Simulation summary

| formula | space group | system | functional | result |
|---|---|---|---|---|
| As2IrLa2O2Rh | P-4m2, #115 | - | r2SCAN | electron occupation of the 5d subshell per lanthanum atom 1.4; E_F-referenced center of mass of the occupied La 5d partial DOS -4.59 eV; electron occupation of the 4f subshell per lanthanum atom 0.2; E_F-referenced center of mass of the occupied La 4f partial DOS -3.66 eV; electron occupation of the 4d subshell per rhodium atom 8.2; E_F-referenced center of mass of the occupied Rh 4d partial DOS -3.53 eV |
| Nb13Pd3 | Amm2, #38 | - | r2SCAN | average atomic basin volume of niobium from Bader analysis 16.9 Å3; average atomic basin volume of palladium from Bader analysis 19.9 Å3 |
| BaBr6CdMg | P-31c, #163 | - | r2SCAN+rVV10 | average atomic basin volume of barium from Bader analysis 28.8 Å3; average atomic basin volume of magnesium from Bader analysis 6.0 Å3; average atomic basin volume of cadmium from Bader analysis 16.9 Å3; average atomic basin volume of bromine from Bader analysis 39.9 Å3 |
| Cu2GaMgS4 | I-42m, #121 | - | r2SCAN | mean atoms-in-molecules (AIM) charge on Cu 0.62 e; mean atoms-in-molecules (AIM) charge on Mg 1.67 e; mean atoms-in-molecules (AIM) charge on Ga 1.30 e; mean atoms-in-molecules (AIM) charge on S -1.05 e |
| Mg30O32SrZn | P4/mmm, #123 | - | r2SCAN | hull distance 46 meV/atom; cohesive energy per atom 5.16 eV/atom; crystal density 3.77 g/cm^3 |
| Co4MoPt | F-43m, #216 | - | r2SCAN | net magnetization 1.00 T; spin polarization P at the Fermi energy -52 % |
| C21H14F2OS | P21, #4 | - | r2SCAN+rVV10 | V/N 9.9 Å3/atom |
| Cs3PaPu2Te6 | C2/m | - | r2SCAN+rVV10 | DOS(E_F) (with SOC) 0.75 per eV per atom |
| BaSrNi2P2 | P-3m1 | - | r2SCAN | ħω_p (intraband, unscreened) 4.18 eV; lowest principal unscreened plasma frequency 0.86 eV; lowest plasmon energy 2.71 eV; width of the transparent window on the high-energy side of the plasmon 0.00 eV; plasmonic quality factor −ε_1/ε_2 at 633 nm 0.11; solar absorptance α_s (opaque) 49 % |
| Au4CaMgZn2 | R-3m, #166 | - | r2SCAN | hyperbolic bandwidth 0.00 eV; mean ε2 over 800–2500 nm (interband only, no Drude term) 40 |
| Br7Pu2Rb2 | Cmmm, #65 | - | r2SCAN+U | Pu 6d PDOS at E_F (states/eV/Pu atom) 0.039; Pu 5f PDOS at E_F (states/eV/Pu atom) 4.23; Br 4p PDOS at E_F (states/eV/Br atom) 0.031 |
| Ac2Cu2O5 | C2/m, #12 | - | r2SCAN | formation energy -2.34 eV/atom |
| Cl12PtSc7 | R-3, #148 | - | HSE06 | calculated band gap E_g 1.19 eV |
| C7H5Br2NO2 | P-1, #2 | - | r2SCAN+rVV10 | average atomic basin volume of carbon from Bader analysis 9.4 Å3; average atomic basin volume of hydrogen from Bader analysis 4.2 Å3; average atomic basin volume of oxygen from Bader analysis 15.0 Å3; average atomic basin volume of nitrogen from Bader analysis 13.3 Å3; average atomic basin volume of bromine from Bader analysis 35.2 Å3 |
| BiLa5Sn2 | I4/mcm, #140 | - | r2SCAN | magnitude of m_s(La) with SOC 0.31 Bohr magnetons; net μ_spin (SOC) 3.76 μB per formula unit |
| Cr2MoV | Fm-3m, #225 | - | r2SCAN | Curie point 1310 K; T_MF 1760 K; Curie–Weiss temperature -1850 K; magnon band width 998 meV |
| H4IP | P4/nmm, #129 | - | r2SCAN shifted to the HSE06 gap with spin–orbit coupling | n_⊥c (λ = 589 nm) 2.10; refractive index n_c at 589 nm 2.14 |
| Fe4GaIr2Si | P-4m2, #115 | 193Ir Mössbauer spectroscopy | r2SCAN | isomeric shift of iridium referred to Ir metal 0.25 mm/s |
| PPtZr2 | P21/m, #11 | - | r2SCAN | interband imaginary permittivity ε″ at 0.5 eV 44; interband imaginary permittivity ε″ at 0.75 eV 39; interband imaginary permittivity ε″ at 1 eV 33; interband imaginary permittivity ε″ at 1.25 eV 29; interband imaginary permittivity ε″ at 1.5 eV 18; interband imaginary permittivity ε″ at 2 eV 16 |
| Ga2Ta2V | P4/mbm, #127 | - | r2SCAN | DOS(E_F) (with SOC) 0.39 per eV per atom |
| C19H14Cl2N2O | P-1 | - | r2SCAN+rVV10 | average atomic basin volume of carbon from Bader analysis 10.3 Å3; average atomic basin volume of hydrogen from Bader analysis 5.6 Å3; average atomic basin volume of oxygen from Bader analysis 15.5 Å3; average atomic basin volume of nitrogen from Bader analysis 15.1 Å3; average atomic basin volume of chlorine from Bader analysis 29.4 Å3 |
| CrMoNbW | F-43m, #216 | - | r2SCAN | incompressibility K 233 GPa |
| CuInPdPt | Pmmm, #47 | - | r2SCAN | interband imaginary permittivity ε″ at 3 eV 11; interband imaginary permittivity ε″ at 5 eV 6.2 |
| antiperovskite Fe3NSn | - | - | r2SCAN | density of states at the Fermi energy 0.58 per eV per atom |